Computed values

freestanding (111)-oriented brookite (Pbca) TiO2 film 3 cation layers thick, indexed on a 9.2 × 5.4 × 5.1 Å cell, bare
functional: r²SCAN on r²SCAN+rVV10 geometries
remark: not checked against measurements; these methods wrongly put other TiO2 phases below rutile
excess energy over the rutile-type (P42/mnm) bulk crystal: 348.6 meV per cation
parent-crystal energy referenced to the bulk P42/mnm rutile phase: -28.7 meV per cation